Computed values

When MgCd3S3Se (Cm) is calculated with PET-OMAD-S (machine-learned potential), the volume is 25.0 Å³ per atom.